First-principles data

Crystal & Symmetry & System & Method & Remark & Isotropic part of the ⁴⁷Ti hyperfine tensor [MHz] & Axial component of the ⁴⁷Ti hyperfine tensor, (A∥ − a$_{iso}$)/2 [MHz] \\
\hline
rutile TiO$_{2}$ & P4$_{2}$/mnm & Ir$_{\mathrm{Ti}}$, charge +3, spin 1, about D2h symmetry, nucleus: Ti with 6 O at 1.91 to 2.09 Å, 3.65 Å from the atom with the most spin, mean of 4 alike & r2SCAN on HSE06 geometries & hardly checked against measurements for such a metal; the ground state is unsure; in a test radical the isotropic part was over 25% off the all-electron value & -0.82 & -0.18 \\